bare monoclinic HfO2(001), surface Hf atom (bonded to 6 O, and to F of the adsorbate; 1.2 Å below the adsorbate-free surface's top heavy atom) beside reacted XeF2 (split into Xe (on Hf) and 2 × F (on Hf)), coverage 0.95 per nm² by HSE06 ΔSCF on r2SCAN+rVV10 geometries (remark: its lab check passed, but had no case like this; the surface is metastable, as it has a lower form; other products may be lower; less sure for a transition metal in a compound) → EB(Hf 4f7/2) − EB(substrate Hf 4f7/2) 0.01 eV